First-principles data

With HSE06 on r²SCAN geometries, we obtain for an O atom (neighbours Ga at 1.81 Å (which has 4 O), Zn at 1.92 Å (4 O), Zn at 1.98 Å (5 O); 2.43 Å from the defect) at interstitial H (charge 0; as H on metal; nearest metals Zn at 1.7 Å, Zn at 1.8 Å, Ga at 2.9 Å, Ga at 3.0 Å and In at 3.1 Å) in amorphous In-Ga-Zn-O (In:Ga:Zn = 1:4:1) (remark: a learned potential made the glass; the structure isn't a minimum in HSE06; this form is never the stable one in HSE06) an isotropic ¹⁷O hyperfine coupling of -32.4 MHz, a principal ¹⁷O hyperfine value (smallest in size) of -11.7 MHz, a principal ¹⁷O hyperfine value (middle in size) of -11.9 MHz and a principal ¹⁷O hyperfine value (largest in size) of -73.7 MHz.

Calculations on an O atom (neighbours Zn at 1.86 Å (which has 3 O), Zn at 1.95 Å (4 O), In at 2.05 Å (5 O); 2.68 Å from the defect) at interstitial H (charge 0; as H on metal; nearest metals Zn at 1.6 Å, In at 2.1 Å, Zn at 3.2 Å, In at 3.5 Å and Ga at 3.6 Å) in low-density a-InGaZnO4 model with ρ = 4.75 g·cm⁻³ with LAK on r²SCAN geometries (remark: a learned potential made the glass; the structure isn't a minimum in HSE06; this form is never the stable one in HSE06) yield an isotropic ¹⁷O hyperfine coupling of -29.1 MHz, a principal ¹⁷O hyperfine value (smallest in size) of -4.8 MHz, a principal ¹⁷O hyperfine value (middle in size) of -5.6 MHz and a principal ¹⁷O hyperfine value (largest in size) of -76.9 MHz.

Calculations on an O atom (neighbours Zn at 2.08 Å (which has 4 O), In at 2.12 Å (5 O), In at 2.16 Å (4 O), In at 2.19 Å (6 O); 2.91 Å from the defect) at an O vacancy (charge +1; the missing O was bonded to 3 In and 1 Ga; nearest metals Ga at 1.7 Å, In at 2.2 Å, In at 2.5 Å, In at 2.9 Å and In at 3.4 Å) in amorphous In-Ga-Zn-O (In:Ga:Zn = 3:1:1) with HSE06 on r²SCAN geometries (remark: not checked against measurements; a learned potential made the glass; this form is never the stable one in HSE06) yield an isotropic ¹⁷O hyperfine coupling of -42.5 MHz, a principal ¹⁷O hyperfine value (smallest in size) of -31.8 MHz, a principal ¹⁷O hyperfine value (middle in size) of -32.1 MHz and a principal ¹⁷O hyperfine value (largest in size) of -63.5 MHz.

Calculations on an O atom (neighbours Zn at 2.05 Å (which has 4 O), Zn at 2.06 Å (4 O), In at 2.22 Å (5 O), In at 2.28 Å (5 O); H at 2.14 Å; 2.14 Å from the defect) at interstitial H (charge 0; as H on metal; nearest metals Zn at 1.8 Å, Zn at 1.9 Å, In at 2.1 Å, Zn at 2.1 Å and In at 3.2 Å) in amorphous In-Ga-Zn oxide (In:Ga:Zn = 5:1:6) with HSE06 on r²SCAN geometries (remark: a learned potential made the glass; the structure isn't a minimum in HSE06; this form is never the stable one in HSE06) yield an isotropic ¹⁷O hyperfine coupling of -52.0 MHz, a principal ¹⁷O hyperfine value (smallest in size) of -18.0 MHz, a principal ¹⁷O hyperfine value (middle in size) of -19.0 MHz and a principal ¹⁷O hyperfine value (largest in size) of -118 MHz.

With r2SCAN meta-GGA, we obtain for an O atom (neighbours Ga at 1.91 Å (which has 3 O), Zn at 1.95 Å (4 O), Ga at 1.96 Å (5 O), Zn at 2.04 Å (4 O); 2.73 Å from the defect) at an O vacancy (charge +1; the missing O was bonded to 1 In, 1 Ga and 1 Zn; nearest metals Ga at 2.0 Å, Zn at 2.2 Å, In at 2.3 Å, In at 2.9 Å and Zn at 3.2 Å) in amorphous In-Ga-Zn oxide (In:Ga:Zn = 2:1:3) (remark: not checked against measurements; a learned potential made the glass; this form is never the stable one in HSE06) an isotropic ¹⁷O hyperfine coupling of -42.4 MHz, a principal ¹⁷O hyperfine value (smallest in size) of -33.8 MHz, a principal ¹⁷O hyperfine value (middle in size) of -33.9 MHz and a principal ¹⁷O hyperfine value (largest in size) of -59.6 MHz.

With LAK on r²SCAN geometries, we obtain for an O atom (neighbours Ga at 1.84 Å (which has 4 O), Ga at 1.91 Å (4 O), Zn at 2.15 Å (4 O); 1.6 Å from the defect) at an O vacancy (charge +1; the missing O was bonded to 3 Ga; nearest metals Ga at 1.6 Å, Ga at 2.0 Å, Ga at 2.1 Å, Zn at 3.1 Å and Ga at 3.1 Å) in a-Ga-Zn-O (cation ratio Ga:Zn = 5:1) (remark: not checked against measurements; a learned potential made the glass; this form is never the stable one in HSE06) an isotropic ¹⁷O hyperfine coupling of -51.8 MHz, a principal ¹⁷O hyperfine value (smallest in size) of -42.0 MHz, a principal ¹⁷O hyperfine value (middle in size) of -42.4 MHz and a principal ¹⁷O hyperfine value (largest in size) of -71.1 MHz.

With r2SCAN meta-GGA, we obtain for an O atom (neighbours Zn at 1.90 Å (which has 3 O), In at 2.07 Å (5 O), In at 2.07 Å (4 O); 3.07 Å from the defect) at an O vacancy (charge +1; the missing O was bonded to 1 In and 3 Zn; nearest metals Zn at 1.6 Å, Zn at 1.9 Å, In at 2.5 Å, Zn at 3.2 Å and Zn at 3.5 Å) in amorphous In-Ga-Zn-O (In:Ga:Zn = 2:1:2) (remark: not checked against measurements; a learned potential made the glass; this form is never the stable one in HSE06) an isotropic ¹⁷O hyperfine coupling of -25.6 MHz, a principal ¹⁷O hyperfine value (smallest in size) of -19.1 MHz, a principal ¹⁷O hyperfine value (middle in size) of -19.5 MHz and a principal ¹⁷O hyperfine value (largest in size) of -38.2 MHz.

With HSE06 on r²SCAN geometries, we obtain for an O atom (neighbours Ga at 1.86 Å (which has 3 O), Ga at 1.97 Å (5 O), In at 2.13 Å (5 O); 2.78 Å from the defect) at an O vacancy (charge +1; the missing O was bonded to 2 Ga and 1 Zn; nearest metals Zn at 1.8 Å, Ga at 1.8 Å, Ga at 2.9 Å, Ga at 3.2 Å and Ga at 3.2 Å) in amorphous In-Ga-Zn-O (In:Ga:Zn = 1:2:1) (remark: not checked against measurements; a learned potential made the glass; this form is never the stable one in HSE06) an isotropic ¹⁷O hyperfine coupling of -34.8 MHz, a principal ¹⁷O hyperfine value (smallest in size) of -26.3 MHz, a principal ¹⁷O hyperfine value (middle in size) of -26.7 MHz and a principal ¹⁷O hyperfine value (largest in size) of -51.4 MHz.

Calculations on an O atom (neighbours Ga at 1.86 Å (which has 3 O), Zn at 2.01 Å (4 O), Zn at 2.04 Å (4 O), Zn at 2.05 Å (4 O); 2.9 Å from the defect) at an O vacancy (charge +1; the missing O was bonded to 2 Ga and 1 Zn; nearest metals Ga at 1.6 Å, Zn at 2.0 Å, Ga at 2.9 Å, Zn at 3.0 Å and Ga at 3.4 Å) in amorphous Ga-Zn oxide (Ga:Zn = 1:5) with LAK on r²SCAN geometries (remark: not checked against measurements; a learned potential made the glass; this form is never the stable one in HSE06) yield an isotropic ¹⁷O hyperfine coupling of -53.8 MHz, a principal ¹⁷O hyperfine value (smallest in size) of -42.1 MHz, a principal ¹⁷O hyperfine value (middle in size) of -42.4 MHz and a principal ¹⁷O hyperfine value (largest in size) of -76.8 MHz.

Calculations on an O atom (neighbours Zn at 1.92 Å (which has 4 O), Zn at 1.99 Å (4 O), Zn at 2.01 Å (4 O), In at 2.21 Å (5 O); 2.47 Å from the defect) at interstitial H (charge 0; as H on metal; nearest metals Zn at 1.7 Å, Zn at 1.8 Å, Zn at 2.9 Å, Zn at 3.2 Å and Zn at 3.2 Å) in a-In-Zn-O (cation ratio In:Zn = 1:5) with HSE06 on r²SCAN geometries (remark: a learned potential made the glass; this form is never the stable one in HSE06) yield an isotropic ¹⁷O hyperfine coupling of -30.0 MHz, a principal ¹⁷O hyperfine value (smallest in size) of -13.3 MHz, a principal ¹⁷O hyperfine value (middle in size) of -13.5 MHz and a principal ¹⁷O hyperfine value (largest in size) of -63.3 MHz.

With HSE06 on r²SCAN geometries, we obtain for an O atom (neighbours Zn at 1.94 Å (which has 3 O), Zn at 1.97 Å (4 O), Zn at 2.00 Å (4 O), Zn at 2.12 Å (5 O); 3.02 Å from the defect) at an O vacancy (charge +1; the missing O was bonded to 1 In, 1 Ga and 2 Zn; nearest metals Zn at 1.8 Å, Zn at 1.9 Å, Ga at 2.3 Å, In at 2.5 Å and Zn at 2.8 Å) in amorphous In-Ga-Zn oxide (In:Ga:Zn = 1:3:6) (remark: not checked against measurements; a learned potential made the glass; this form is never the stable one in HSE06) an isotropic ¹⁷O hyperfine coupling of -47.7 MHz, a principal ¹⁷O hyperfine value (smallest in size) of -38.0 MHz, a principal ¹⁷O hyperfine value (middle in size) of -38.1 MHz and a principal ¹⁷O hyperfine value (largest in size) of -66.8 MHz.

With HSE06 on r²SCAN geometries, we obtain for an O atom (neighbours Ga at 1.81 Å (which has 4 O), Ga at 1.84 Å (3 O), Zn at 2.03 Å (5 O); 3.06 Å from the defect) at an O vacancy holding one H (charge 0; as H on metal; the missing O was bonded to 2 Ga and 1 Zn; nearest metals Ga at 1.8 Å, Ga at 2.0 Å, Zn at 2.4 Å, Ga at 3.6 Å and Ga at 3.7 Å) in a-Ga-Zn-O (cation ratio Ga:Zn = 1:1) (remark: not checked against measurements; a learned potential made the glass; this form is never the stable one in HSE06) an isotropic ¹⁷O hyperfine coupling of -43.8 MHz, a principal ¹⁷O hyperfine value (smallest in size) of -32.5 MHz, a principal ¹⁷O hyperfine value (middle in size) of -33.0 MHz and a principal ¹⁷O hyperfine value (largest in size) of -65.9 MHz.

Calculations on an O atom (neighbours Ga at 1.87 Å (which has 4 O), Ga at 1.94 Å (4 O), Ga at 2.22 Å (6 O); H at 1.86 Å; 1.86 Å from the defect) with the most spin in its sphere at interstitial H (charge 0; as H on metal; nearest metals Ga at 1.8 Å, Ga at 2.3 Å, Ga at 2.7 Å, Ga at 3.0 Å and Ga at 3.0 Å) in amorphous Ga2O3 with r2SCAN meta-GGA (remark: a learned potential made the glass; this form is never the stable one in HSE06) yield an isotropic ¹⁷O hyperfine coupling of -101 MHz, a principal ¹⁷O hyperfine value (smallest in size) of -39.0 MHz, a principal ¹⁷O hyperfine value (middle in size) of -41.0 MHz and a principal ¹⁷O hyperfine value (largest in size) of -223 MHz.

With LAK on r²SCAN geometries, we obtain for an O atom (neighbours In at 2.02 Å (which has 4 O), In at 2.10 Å (6 O), In at 2.12 Å (4 O); 3.11 Å from the defect) at an O vacancy (charge +1; the missing O was bonded to 3 In and 1 Ga; nearest metals In at 2.1 Å, In at 2.1 Å, Ga at 2.4 Å, In at 2.6 Å and In at 3.6 Å) in amorphous In-Ga oxide (In:Ga = 3:1) (remark: not checked against measurements; a learned potential made the glass; it may ionize in a larger cell; this form is never the stable one in HSE06) an isotropic ¹⁷O hyperfine coupling of -45.6 MHz, a principal ¹⁷O hyperfine value (smallest in size) of -38.4 MHz, a principal ¹⁷O hyperfine value (middle in size) of -38.7 MHz and a principal ¹⁷O hyperfine value (largest in size) of -59.9 MHz.

With HSE06 on r²SCAN geometries, we obtain for an O atom (neighbours Ga at 1.83 Å (which has 3 O), In at 2.07 Å (5 O), In at 2.28 Å (6 O); 3.05 Å from the defect) at an O vacancy (charge +1; the missing O was bonded to 1 In and 2 Ga; nearest metals Ga at 1.8 Å, Ga at 1.8 Å, In at 2.5 Å, Ga at 3.0 Å and Zn at 3.2 Å) in amorphous In-Ga-Zn-O (In:Ga:Zn = 1:3:2) (remark: not checked against measurements; a learned potential made the glass; this form is never the stable one in HSE06) an isotropic ¹⁷O hyperfine coupling of -28.8 MHz, a principal ¹⁷O hyperfine value (smallest in size) of -14.1 MHz, a principal ¹⁷O hyperfine value (middle in size) of -14.8 MHz and a principal ¹⁷O hyperfine value (largest in size) of -57.5 MHz.

With HSE06 on r²SCAN geometries, we obtain for an O atom (neighbours Ga at 1.98 Å (which has 4 O), Zn at 2.02 Å (3 O), In at 2.17 Å (5 O), In at 2.25 Å (6 O); 2.52 Å from the defect) at an O vacancy (charge +1; the missing O was bonded to 2 In and 2 Zn; nearest metals Zn at 1.9 Å, Zn at 2.0 Å, In at 2.4 Å, In at 2.5 Å and Ga at 3.3 Å) in amorphous In-Ga-Zn-O (In:Ga:Zn = 2:1:1) (remark: not checked against measurements; a learned potential made the glass; it may ionize in a larger cell; this form is never the stable one in HSE06) an isotropic ¹⁷O hyperfine coupling of -91.0 MHz, a principal ¹⁷O hyperfine value (smallest in size) of -84.0 MHz, a principal ¹⁷O hyperfine value (middle in size) of -85.0 MHz and a principal ¹⁷O hyperfine value (largest in size) of -104 MHz.

With r2SCAN meta-GGA, we obtain for an O atom (neighbours Zn at 1.88 Å (which has 4 O), In at 2.18 Å (6 O), In at 2.18 Å (6 O), In at 2.27 Å (6 O); 2.42 Å from the defect) with the most spin in its sphere at interstitial H (charge 0; as H on metal; nearest metals Zn at 1.7 Å, In at 1.8 Å, Zn at 2.7 Å, Ga at 3.3 Å and In at 3.4 Å) in amorphous In-Ga-Zn-O (In:Ga:Zn = 1:1:2) (remark: a learned potential made the glass; the structure isn't a minimum in HSE06; this form is never the stable one in HSE06) an isotropic ¹⁷O hyperfine coupling of -26.0 MHz, a principal ¹⁷O hyperfine value (smallest in size) of 9.0 MHz, a principal ¹⁷O hyperfine value (middle in size) of 10.0 MHz and a principal ¹⁷O hyperfine value (largest in size) of -96.0 MHz.

With HSE06 on r²SCAN geometries, we obtain for an O atom (neighbours Ga at 1.81 Å (which has 3 O), In at 2.09 Å (6 O), In at 2.20 Å (6 O); 3.06 Å from the defect) at an O vacancy (charge +1; the missing O was bonded to 1 In and 2 Ga; nearest metals Ga at 1.6 Å, Ga at 1.7 Å, In at 2.6 Å, Ga at 3.3 Å and In at 3.7 Å) in amorphous In-Ga oxide (In:Ga = 1:5) (remark: not checked against measurements; a learned potential made the glass; this form is never the stable one in HSE06) an isotropic ¹⁷O hyperfine coupling of -25.1 MHz, a principal ¹⁷O hyperfine value (smallest in size) of -16.0 MHz, a principal ¹⁷O hyperfine value (middle in size) of -16.6 MHz and a principal ¹⁷O hyperfine value (largest in size) of -42.7 MHz.

With LAK on r²SCAN geometries, we obtain for an O atom (neighbours Zn at 2.00 Å (which has 4 O), Zn at 2.03 Å (5 O), Zn at 2.04 Å (4 O), In at 2.19 Å (5 O); 2.38 Å from the defect) with the most spin in its sphere at interstitial H (charge 0; as H on metal; nearest metals Zn at 1.7 Å, Zn at 1.8 Å, Zn at 2.5 Å, Zn at 3.1 Å and In at 3.3 Å) in a-In-Zn-O (cation ratio In:Zn = 1:2) (remark: a learned potential made the glass; the structure isn't a minimum in HSE06; this form is never the stable one in HSE06) an isotropic ¹⁷O hyperfine coupling of -36.0 MHz, a principal ¹⁷O hyperfine value (smallest in size) of -8.0 MHz, a principal ¹⁷O hyperfine value (middle in size) of -9.0 MHz and a principal ¹⁷O hyperfine value (largest in size) of -92.0 MHz.

Calculations on an O atom (neighbours Ga at 1.87 Å (which has 3 O), Ga at 1.95 Å (5 O), Zn at 2.10 Å (4 O), Ga at 2.20 Å (5 O); 2.94 Å from the defect) at an O vacancy (charge +1; the missing O was bonded to 2 Ga and 2 Zn; nearest metals Ga at 1.8 Å, Ga at 2.0 Å, Zn at 2.5 Å, Zn at 2.5 Å and Zn at 2.8 Å) in a-Ga-Zn-O (cation ratio Ga:Zn = 2:1) with LAK on r²SCAN geometries (remark: not checked against measurements; a learned potential made the glass; this form is never the stable one in HSE06) yield an isotropic ¹⁷O hyperfine coupling of -55.7 MHz, a principal ¹⁷O hyperfine value (smallest in size) of -45.9 MHz, a principal ¹⁷O hyperfine value (middle in size) of -46.2 MHz and a principal ¹⁷O hyperfine value (largest in size) of -75.1 MHz.

With LAK on r²SCAN geometries, we obtain for an O atom (neighbours Zn at 1.98 Å (which has 4 O), Zn at 2.03 Å (5 O), In at 2.21 Å (6 O), In at 2.30 Å (5 O); 2.4 Å from the defect) at interstitial H (charge 0; as H on metal; nearest metals Zn at 1.7 Å, In at 2.3 Å, Zn at 2.4 Å, Zn at 2.6 Å and In at 3.2 Å) in a-In-Zn-O (cation ratio In:Zn = 2:1) (remark: a learned potential made the glass; the structure isn't a minimum in HSE06; this form is never the stable one in HSE06) an isotropic ¹⁷O hyperfine coupling of -27.2 MHz, a principal ¹⁷O hyperfine value (smallest in size) of -12.2 MHz, a principal ¹⁷O hyperfine value (middle in size) of -12.8 MHz and a principal ¹⁷O hyperfine value (largest in size) of -56.5 MHz.

With LAK on r²SCAN geometries, we obtain for an O atom (neighbours Zn at 2.10 Å (which has 5 O), In at 2.10 Å (5 O), In at 2.20 Å (5 O), In at 2.27 Å (6 O); 2.49 Å from the defect) at interstitial H (charge 0; as H on metal; nearest metals Zn at 1.8 Å, In at 2.4 Å, Ga at 2.7 Å, In at 3.0 Å and Ga at 3.1 Å) in amorphous In-Ga-Zn oxide (In:Ga:Zn = 10:1:1) (remark: a learned potential made the glass; this form is never the stable one in HSE06) an isotropic ¹⁷O hyperfine coupling of -18.4 MHz, a principal ¹⁷O hyperfine value (smallest in size) of -6.5 MHz, a principal ¹⁷O hyperfine value (middle in size) of -6.8 MHz and a principal ¹⁷O hyperfine value (largest in size) of -42.0 MHz.

Calculations on an O atom (neighbours In at 2.19 Å (which has 6 O), In at 2.25 Å (6 O), In at 2.32 Å (5 O), In at 2.35 Å (5 O); 2.6 Å from the defect) at an O vacancy (charge +1; the missing O was bonded to 3 In; nearest metals In at 1.8 Å, In at 2.3 Å, In at 2.7 Å, In at 3.8 Å and In at 3.9 Å) in amorphous In-Ga-Zn-O (In:Ga:Zn = 4:1:1) with LAK on r²SCAN geometries (remark: not checked against measurements; a learned potential made the glass; it may ionize in a larger cell; this form is never the stable one in HSE06) yield an isotropic ¹⁷O hyperfine coupling of -93.0 MHz, a principal ¹⁷O hyperfine value (smallest in size) of -82.0 MHz, a principal ¹⁷O hyperfine value (middle in size) of -82.0 MHz and a principal ¹⁷O hyperfine value (largest in size) of -115 MHz.